Calculated properties

crystal & space group & case & method & remark & result \\
\hline
HfZr2Se3Te3 & P3m1 & at 1.5 GPa & HSEsol & - & electronic DOS in a window of about ±0.2 eV centered on the Fermi energy 0.143 states/eV per atom \\
Fr$_2$AsCl$_5$ & I4mm & - & PET-MAD-S 1.6 (machine-learned potential) & without LO-TO splitting & maximum zone-center phonon frequency (no LO-TO splitting) 331 cm⁻¹ \\
La$_3$AlO & Pm$\bar{3}$m & +3.38% shear strain between [110] and [001] & r2SCAN & without LO-TO splitting & maximum zone-center phonon frequency (no LO-TO splitting) 354 cm⁻¹ \\
CaCu$_3$B$_2$ & P6/mmm & - & MS-PBEl & - & mean atomic volume 12.1 Å^3/atom \\